Calculated properties

## *CH<sub>3</sub>C(C)CHC → *CH<sub>2</sub>C(C)CHC + *H over Ru(0001)
optB88-vdW//rev-vdW-DF2 results
remark: the same calculation in rev-vdW-DF2 missed its lab check
activation barrier from the adsorbed reactant: 0.87 eV